Calculated properties

Task: estimate the LAK result for La on Ti's site in a stack of amorphous HfO₂ between TiN(001) electrodes with 5.2 more O per nm² (1.2 Å from the outermost electrode layer at interface 1, site with 5 N + 1 O nearest neighbours, areal density 8.6×10¹³ cm⁻²) (remark: one site in one model).
Answer: Bader charge of the La atom 2.09 e